According to DFT-PBEsol, tetragonal Co8W(001) surface (space group #139) (3.5 Å slab) has an average nearest-neighbor distance ⟨dNN⟩ of 2.324 angstrom, a geometric slab thickness excluding atomic radii of 1.610 angstrom and a shortest interatomic distance of 2.313 angstrom.
According to r2SCAN+rVV10, the (110) surface of TiRhCoZn (space group F-43m) (4.2 Å film) has a calculated energy band gap of 0.00 eV.
According to DFT (r2SCAN), a neutral vacancy on the Zn sublattice (VZn) (site 1 of 2) in orthorhombic ordered Cd0.125Hg0.5Zn0.375Te (space group #35) (vs. pure elements, 32 atoms/cell) (remark: doubtful) has a formation energy of 2.12 eV.
At the DFT (LDA) level, orthorhombic CsF4TlZn (space group #42) shows a directionally averaged hole effective mass (harmonic mean) of 1.354 m_0.
According to r2SCAN+rVV10, Ga substituting for Ti in ZrTiSnS6 (space group P3m1) (1 in 4) (remark: doubtful: the moment doesn't fit the electron count, so bands are partly filled on this k-mesh) has a total magnetization of the cell of 0.568 μB and a max. atomic spin moment ms of 0.068 μB.
At the DFT (LDA) level, P replacing N (PN) (site 2 of 2) in hexagonal Hf4InN3 (space group #194) (1 out of 18) shows an electronic DOS in a window of about ±0.4 eV centered on the Fermi energy of 0.256 states/eV per atom.
At the DFT (r2SCAN) level, Hf2Nb2Ta3TiC8 (space group P1) shows an atomic volume of 11.3 Å³ per atom.
According to hybrid DFT (HSE06), O replacing N (ON) in trigonal Mo3N6TiZr2 (space group #149) (1 out of 18) (remark: doubtful: it includes the strain energy of another functional's geometry) has a substitution energy of -2.09 eV.